Simulation summary

At the PBEsol level, triclinic Ca2VCrF10 (P-1) (at a pressure of 6 GPa) shows a largest spin moment on one atom of 2.752 μB. At the r²SCAN+D3(BJ) level, monoclinic VPtS2Se2 (Pm) (with the lattice vectors of TaPtS2Se2) shows a largest spin moment on one atom of 1.258 μB. At the HSE06 level, orthorhombic SrNiF4 (Cmcm) (with the lattice vectors of SrHgF4) shows a largest spin moment on one atom of 1.845 μB. According to HSE06, tetragonal Cs2RbFeF6 (I4/m) (moments aligned ferromagnetically) has a largest spin moment on one atom of 4.344 μB.